We ran PBEsol on HSE06 geometries on the (Ge_{Al} + Mg_{Al}) complex in wurtzite AlN (charge -1, spin 1/2, about C1 symmetry, nucleus: Al with 4 N at 1.86 to 1.91 Å, 3.15 Å from the atom with the most spin) (remark: this charge is never the stable one; rough, as it's sensitive to the k-mesh; the isotropic part lacks core polarization) and found that its ²⁷Al Fermi contact coupling A_iso is 15.7 MHz and its ²⁷Al anisotropic hyperfine constant b (A∥ = a + 2b) is 1.05 MHz.